| Formula | Space group | Functional | Result |
|---|---|---|---|
| KNiAsCl$_{6}$ | P312 | r2SCAN+U+rVV10 | EFG V$_{zz}$ (Cl) -11.4 ×10²¹ V/m²; (V$_{xx}$ − V$_{yy}$)/V$_{zz}$ at the Cl site 0.81; magnitude of the Cl quadrupole coupling constant 22.6 MHz; highest Cl NQR frequency 12.5 MHz |
| Ba$_{2}$RhIrGa$_{6}$ | C2/m | DFT (r2SCAN) | EFG V$_{zz}$ (Ba) 4.72 ×10²¹ V/m²; (V$_{xx}$ − V$_{yy}$)/V$_{zz}$ at the Ba site 0.67; magnitude of the Ba quadrupole coupling constant 26.9 MHz; highest Ba NQR frequency 14.4 MHz; EFG V$_{zz}$ (Rh) -5.76 ×10²¹ V/m²; (V$_{xx}$ − V$_{yy}$)/V$_{zz}$ at the Rh site 0.67 |